Calculations on the (001) surface of AuSb2 (Pa-3) (6.7 Å film) with PET-OMat-S (machine-learned potential) yield a specific surface energy of 0.39 J/m². With DFT (PBE), we obtain for rock salt muriate of potash(001) surface (15.6 Å slab) (remark: doubtful: it includes the strain energy of another functional's geometry) a specific surface energy of 0.16 J/m². Experiment gives it a surface energy of 0.11 J/m² (single crystal, (001) face, 298 K, in air, cleavage). Calculations on the (110) surface of L10 PdAu (P4/mmm) (10.0 Å film) with DFT (LDA) yield a specific surface energy of 1.99 J/m². With PBE+D4, we obtain for hcp zinc metal(0001) surface (10.2 Å slab) (remark: doubtful: it includes the strain energy of another functional's geometry) a specific surface energy of 0.59 J/m². As measured, the (0001) surface of Zn (P63/mmc) has a surface energy of 0.575 J/m² (hcp, single crystal, (0001) face, cleavage). With PET-MAD-S 1.6 (machine-learned potential), we obtain for tungsten mononitride(10-10) surface (P6<sub>3</sub>mc, #186) (5.0 Å slab) a specific surface energy of 0.66 J/m². With DFT (r2SCAN), we obtain for La<sub>3</sub>Sn<sub>7</sub>(100) surface (Cmmm, #65) (6.8 Å slab) a specific surface energy of 0.83 J/m². Calculations on the (010) surface of Nb2AsP (Imm2) (6.8 Å film) with CHGNet 0.3.0 (machine-learned potential) yield a specific surface energy of 1.41 J/m². With MACE-MPA-0 (machine-learned potential), we obtain for FeCoNi(010) surface (Imm2, #44) (8.7 Å slab) a specific surface energy of 2.48 J/m². With DFT (PBEsol), we obtain for the (001) surface of perovskite YTiO3 (Pnma) (5.2 Å film) (remark: doubtful: it includes the strain energy of another functional's geometry) a specific surface energy of 1.36 J/m². With DFT (PBE), we obtain for the (110) surface of Hf2TaNbC4 (P4/mmm) (4.6 Å film) a specific surface energy of 1.74 J/m². With DFT (LDA), we obtain for the (11-20) surface of Au2Ag (P-3m1) (7.2 Å film) (remark: doubtful: it includes the strain energy of another functional's geometry) a specific surface energy of 1.38 J/m². Calculations on Ir<sub>3</sub>CuCo<sub>2</sub>Al<sub>6</sub>(10-10) surface (P-3m1, #164) (10.9 Å slab) with DFT (PBE) yield a specific surface energy of 2.05 J/m². With PET-OMAD-S (machine-learned potential), we obtain for Ga<sub>2</sub>SbBi(11-20) surface (R3m, #160) (11.2 Å slab) a specific surface energy of 0.42 J/m². With DFT (PBEsol), we obtain for ordered Ga<sub>0.75</sub>Al<sub>0.25</sub>Sb(010) surface (Cm, #8) (8.7 Å slab) a specific surface energy of 0.57 J/m². With DFT (LDA), we obtain for Sn<sub>3</sub>Se<sub>2</sub>Te(100) surface (Immm, #71) (8.7 Å slab) (remark: doubtful: it includes the strain energy of another functional's geometry) a specific surface energy of 0.36 J/m². Calculations on MnCo<sub>2</sub>(0001) surface (P-3m1, #164) (5.9 Å slab) with DFT (r2SCAN) (remark: doubtful: it includes the strain energy of another functional's geometry) yield a specific surface energy of 2.37 J/m².